| Crystal | Symmetry | System | Functional | Remark | Result |
|---|---|---|---|---|---|
| Mg3Cd4HgSe8 | Pm | ε_biax = +1% in the (010) plane | SevenNet-0 (machine-learned potential) | - | strain energy 1.141 meV/atom; mean in-plane normal stress in the tension-positive convention 0.639 GPa |
| beta-BiI | - | +1% [100] uniaxial strain | LDA | - | strain energy 0.182 meV/atom; σ_uniaxial (tensile > 0) 0.146 GPa |
| Pd5In3 | Pbam | +1% biaxial strain in (010), no Poisson relaxation | PET-OMat-S (machine-learned potential) | - | strain energy 2.829 meV/atom; mean in-plane normal stress in the tension-positive convention 2.546 GPa |
| Hf2Ti2CN3 | Pmm2 | +3% biaxial strain in (010), no Poisson relaxation | PET-OMAD-S (machine-learned potential) | - | strain energy 34.58 meV/atom; mean in-plane normal stress in the tension-positive convention 16.01 GPa |
| Sc3PbC | Pm-3m | +1.5% biaxial strain in (001), no Poisson relaxation | PET-MAD-S 1.6 (machine-learned potential) | - | strain energy 5.965 meV/atom; mean in-plane normal stress in the tension-positive convention 3.229 GPa |
| Li2CdSnS4 | Pmn2_1 | ε_biax = +3% in the (010) plane | SevenNet-0 (machine-learned potential) | - | strain energy 8.168 meV/atom; mean in-plane normal stress in the tension-positive convention 1.833 GPa |
| RbCdSb | P4/nmm | +2.4% biaxial strain in the (001) plane, other dimensions held | LDA | doubtful | strain energy 7.523 meV/atom |
| chalcopyrite ZnGeP2 | - | ε_biax = -2% in the (001) plane | PET-MAD-S 1.6 (machine-learned potential) | - | strain energy 6.152 meV/atom; mean in-plane normal stress in the tension-positive convention -2.536 GPa |
| PtS | P42/mmc | +3.6% shear strain between [110] and [001] | GFN1-xTB (tight binding) | doubtful: it relaxed to a cell whose proportions differ from the given one's by over 8% | strain energy 1.294 meV/atom; shear stress 0.622 GPa |
| B3 AlSb | - | ε_biax = +3% in the (001) plane | PBEsol | - | strain energy 12.59 meV/atom; mean in-plane normal stress in the tension-positive convention 2.203 GPa |
| TiTaMo4 | P2/m | +1.5% biaxial strain in (001), no Poisson relaxation | EAM (force field) | - | strain energy 10.67 meV/atom; mean in-plane normal stress in the tension-positive convention 6.748 GPa |
| zinc blende BP | F-43m | ε_biax = -1.5% in the (001) plane | PBEsol | - | strain energy 6.628 meV/atom; mean in-plane normal stress in the tension-positive convention -6.151 GPa |
| HfTeF2 | P4/mmm | ε_biax = +1% in the (001) plane | PBEsol | - | strain energy 2.920 meV/atom; mean in-plane normal stress in the tension-positive convention 2.269 GPa |
| PtNi3Al4 | P4/mmm | +2.4% biaxial strain in the (001) plane, other dimensions held | PBEsol | doubtful: it includes the strain energy of another functional's geometry | strain energy 33.40 meV/atom |
| SnSi3Ge4 | Amm2 | +2.4% biaxial strain in the (010) plane, other dimensions held | GFN1-xTB (tight binding) | - | strain energy 13.29 meV/atom; mean in-plane normal stress in the tension-positive convention 3.419 GPa |
| InGaN2 | Pmn2_1 | +2% uniaxial deformation along [010], cell otherwise fixed | GFN1-xTB (tight binding) | - | strain energy 2.727 meV/atom; σ_uniaxial (tensile > 0) 2.864 GPa |
| GeZrO4 | P2_1/m | +2% [010] uniaxial strain | rigid-ion Morse (force field) | doubtful: it relaxed to a cell whose proportions differ from the given one's by over 8% | strain energy 3.560 meV/atom; σ_uniaxial (tensile > 0) 4.689 GPa |
| Ta2W2Mo | I4mm | +3% biaxial strain in (001), no Poisson relaxation | PET-OMat-S (machine-learned potential) | - | strain energy 48.77 meV/atom; mean in-plane normal stress in the tension-positive convention 14.57 GPa |
| Ti2CoPtSi2 | P2_1/m | +3.6% [100] uniaxial strain | SevenNet-0 (machine-learned potential) | - | strain energy 5.525 meV/atom; σ_uniaxial (tensile > 0) 3.367 GPa |
| Nb4AsP3 | Pmm2 | +2% biaxial strain in (001), no Poisson relaxation | PET-OMat-S (machine-learned potential) | - | strain energy 17.62 meV/atom; mean in-plane normal stress in the tension-positive convention 8.079 GPa |
| chalcopyrite CuGaSe2 | I-42d | -0.8% biaxial strain in the (001) plane | PBEsol | - | strain energy 0.778 meV/atom; mean in-plane normal stress in the tension-positive convention -0.692 GPa |
| AgInCr4Se8 | F-43m | -2.25% biaxial strain in the (111) plane, other dimensions held | MACE-MPA-0 (machine-learned potential) | - | strain energy 11.15 meV/atom; mean in-plane normal stress in the tension-positive convention -3.664 GPa |
| ZrTi3O8 | Cm | sheared by +4.5% between the [001] and [010] axes | rigid-ion Morse (force field) | - | strain energy 6.230 meV/atom; shear stress 3.642 GPa |
| NbW2MoS8 | P3m1 | -0.8% biaxial strain in the (0001) plane | PBE+D3(BJ) | - | strain energy 2.149 meV/atom; mean in-plane normal stress in the tension-positive convention -2.307 GPa |
| MgSb2O6 | P4_2/mnm | ε_biax = +3% in the (001) plane | PET-OMat-S+D3(BJ) (machine-learned potential) | - | strain energy 18.78 meV/atom; mean in-plane normal stress in the tension-positive convention 8.328 GPa |
| Mg2Zn3O5 | Cm | +4.5% shear strain between [010] and [001] | rigid-ion Morse (force field) | - | strain energy 2.233 meV/atom; shear stress 1.346 GPa |
| BaSrMo2O6 | P4/mmm | ε_biax = -2.4% in the (001) plane | PET-OMat-S (machine-learned potential) | - | strain energy 10.75 meV/atom; mean in-plane normal stress in the tension-positive convention -5.902 GPa |
| SiO2 | I4_1/amd | -2.4% [100] uniaxial strain | non-SCC DFTB (tight binding) | - | strain energy 8.171 meV/atom; σ_uniaxial (tensile > 0) -13.70 GPa |
| h-BN | P6_3/mmc | ε_biax = +1.5% in the (0001) plane | r²SCAN+rVV10 | - | strain energy 12.99 meV/atom; mean in-plane normal stress in the tension-positive convention 15.74 GPa |
| Ti2TaVSi4 | Pmm2 | ε_biax = +1.5% in the (001) plane | SevenNet-0 (machine-learned potential) | doubtful: it relaxed to a cell whose proportions differ from the given one's by over 8% | strain energy 3.899 meV/atom; mean in-plane normal stress in the tension-positive convention 2.676 GPa |
| B1 PbSe | - | -1% [111] uniaxial strain | LDA | - | strain energy 0.296 meV/atom; σ_uniaxial (tensile > 0) -0.426 GPa |
| BaMnPbBi | Imm2 | +3.6% [001] uniaxial strain | PET-OMat-S (machine-learned potential) | doubtful: it relaxed to a cell whose proportions differ from the given one's by over 8% | strain energy 1.923 meV/atom; σ_uniaxial (tensile > 0) 0.588 GPa |